Sn2S3Se (Ima2), Te substituting for Se, 1 in 4; GGA-PBE (remark: doubtful); substitutional energy 0.58 eV
triclinic ordered W0.25Mo0.75S0.75Te1.25 (P1), P incorporated on the S sublattice (site 3 of 3), 1 out of 6; GGA-PBE (remark: doubtful: it includes the strain energy of another functional's geometry); substitutional energy 1.35 eV
β-Mg2Si, Ag incorporated on the Mg sublattice, 1 out of 32; MACE-MPA-0 (machine-learned potential); substitutional energy 0.26 eV
tetragonal Mo2W (I4/mmm), Ta incorporated on the Mo sublattice, 1 out of 18; PET-MAD-S 1.6 (machine-learned potential); substitutional energy -0.34 eV